Q: What does vdW-DF give for the (100) face of orthorhombic TiPdSi2 in No. 31 (d_slab = 7.8 Å) (remark: doubtful: it includes the strain energy of another functional's geometry)?
A: The surface formation energy is 0.98 J m⁻².

Q: What does GGA-PBE give for monoclinic PdNi3Si4 in No. 6?
A: The E_f is -0.49 eV atom⁻¹.

Q: What does revPBE give for tetragonal Co2ZrSi2 in No. 139?
A: The density of electronic states g(E) within roughly 0.4 eV on either side of the Fermi level is 0.569 states/eV per atom.

Task: estimate the optB88-vdW result for a sheet of trigonal HfTe2 in No. 164 (thickness 1 layer) (remark: doubtful).
Answer: electron work function 4.89 eV